{"compound": "zinc-blende SiC", "system": "pair made of a vacant C site and substitutional P on the Si site, 3C polytype, charge 0, spin 1/2, about Cs symmetry, nucleus: C with 4 Si at 1.88 to 1.89 Å, 1.89 Å from the atom with the most spin, mean of 2 alike", "method": "PBEsol on HSE06 geometries", "remark": "another electronic state than HSE06's", "carbon-13 contact hyperfine coupling [MHz]": -0.41, "¹³C anisotropic hyperfine parameter b (A∥ = a + 2b) [MHz]": 0.85, "local spin population from Voronoi analysis [electrons]": 0.009}